Q: What does r²SCAN+SOC give for tetragonal Hf2NbCN2 (I4mm) (remark: doubtful: it includes the strain energy of another functional's geometry)?
A: The ΔHf is -1.44 eV atom⁻¹.

Q: What does PET-OMat-S (machine-learned potential) give for the (110) facet of orthorhombic Ag2SnTe3 (silver tin telluride) (Cmc21) (13.5 Å thick)?
A: The γ_surf is 0.21 J m-2.

Task: estimate the HSE06 result for an antimony dopant on a bismuth site (SbBi) in monoclinic Sr2Bi2O5 (strontium bismuth oxide) (P21/c) (sublattice concentration 1/8).
Answer: calculated largest Eg near the Fermi energy 3.113 eV and calculated E_LUMO − E_HOMO 3.113 eV

Task: estimate the GLLB-SC result for Zr3S2Se4 (C2/m).
Answer: directional harmonic mean hole mass ⟨1/mh*⟩⁻¹ 0.539 m₀

Task: estimate the HSE06 result for the (10-10) surface of Zr3CuAl3Si2 (P-62m) (11.6 Å film).
Answer: calculated bandgap energy 0.00 eV

Q: What does PET-MAD-S 1.6+D3(BJ) (machine-learned potential) give for AuCuF6 (R-3)?
A: The atomic volume is 13.1 Å³/atom.

Q: What does MACE-MPA-0 (machine-learned potential) give for monoclinic MnCoPt6Pd2Ni2 (Pm)?
A: The K0 is 206 GPa.

Q: What does LDA give for the (010) facet of orthorhombic Bi3InTe6 (bismuth indium telluride) (Cmc21) (7.6 Å thick) (remark: doubtful: it includes the strain energy of another functional's geometry)?
A: The γ_surf is 0.29 J m-2.

Q: What does GFN1-xTB (tight binding) give for tetragonal Ga4As2PBi (P-42m)?
A: The atomic volume is 26.8 Å³/atom.

Q: What does HSE06 give for V substituting for Au in A15 Ta3Au (Pm-3n) (25% V)?
A: The N(E) within ~0.4 eV of EF is 0.530 states/eV per atom.

Task: estimate the PBEsol result for a calcium dopant on a barium site (CaBa) in C14 Laves phase BaMg2 (sublattice concentration 1/12).
Answer: ΔE_sub 0.05 eV

Q: What does HSE06 give for a tellurium dopant on a boron site (TeB) in AlB2-type tantalum diboride (sublattice concentration 1/16)?
A: The N(E) within ~0.4 eV of EF is 0.291 states/eV per atom.

Q: What does r²SCAN+D3(BJ)-ATM give for Zr substituting for Sc in ScSi2TaO8 (I-4) (1 in 4)?
A: The M_tot per cell is 1 Bohr magnetons and the maximum spin magnetic moment on a single atom is 0.138 Bohr magnetons.

Q: What does LDA give for the (100) facet of tetragonal double perovskite strontium zinc tungstate (5.5 Å thick)?
A: The calculated bandgap energy is 3.05 eV.

Q: What does PBEsol give for tetragonal V2NiCu intermetallic (P4/mmm) (remark: without LO-TO splitting)?
A: The highest phonon wavenumber at q = 0 (without LO–TO splitting) is 287 cm^-1.

Q: What does HSE06 give for the (010) facet of orthorhombic Mg2ZnO3 (magnesium zinc oxide) (Ama2) (7.9 Å thick)?
A: The γ_surf is 0.85 J m-2.